Simulation summary

According to OFR2, the neutral oxygen interstitial (O(i)) in Hf3Pd4Ge2Si2 [#12] (33 atoms/cell) has an average DOS within approximately ±0.4 eV of the Fermi level of 0.333 states/eV per atom. According to SOGGA, a tungsten dopant on an indium site (WIn) in β-InSe [#194] (1/16 substitution) (remark: doubtful: it includes the strain energy of another functional's geometry) has an energy of substitution of 3.92 eV. According to MS-PBEl, the LiRuO3 (11-20) surface [#161] (5.0-Å-thick slab) (remark: doubtful: it includes the strain energy of another functional's geometry) has a surface formation energy of 0.98 J m⁻². At the r2SCAN level, an aluminum dopant on an arsenic site (AlAs) in ScPd5As [#123] (1/4 substitution) shows an average DOS within approximately ±0.4 eV of the Fermi level of 0.197 states/eV per atom.